binary-encounter-Bethe (BEB) theory on G0W0 levels//ωB97X-D3(BJ) predicts that gaseous Nb(SH)5 (name: pentakis(sulfanyl)niobium) (remark: not checked against measurements) has a Maxwellian EII rate coefficient at kT_e = 2 eV of 1.1e-15 m³/s, a Maxwellian EII rate coefficient at kT_e = 3 eV of 8.5e-15 m³/s, a Maxwellian EII rate coefficient at kT_e = 5 eV of 5e-14 m³/s and a Maxwellian EII rate coefficient at kT_e = 10 eV of 2.3e-13 m³/s.